DFT results

[GGA-PBEsol] L12 PdCu3 (space group Pm-3m): lowest ω_opt(Γ) (< 0 if imaginary) = 152.2 1/cm
[GGA-PBEsol] Al2Cu2SeS3 (space group C2, #5) (remark: without LO-TO splitting): highest phonon wavenumber at q = 0 (without LO–TO splitting) = 430 1/cm